| crystal | space group | theory | result |
|---|---|---|---|
| Co2Ni7O9 | No. 225 | r²SCAN | E_form -1.14 eV atom⁻¹ |
| Mg5Bi2Se2 | I-42d | HSE06 | calculated smallest direct gap 1.17 eV; bandgap calculated with spin–orbit coupling (SOC) 0.80 eV |